Calculations on O vacancy migration in YLaO3 (Ibca) (ion charge: -2, path: the easiest) with HSE06 on a learned potential's paths yield a migration energy barrier of 0.75 eV. With r²SCAN, we obtain for He migration by the interstitial mechanism in HfSiO4 (zircon-type, charge 0) (remark: this method missed its lab check) a migration energy along the [0 0 1] direction of 0.06 eV.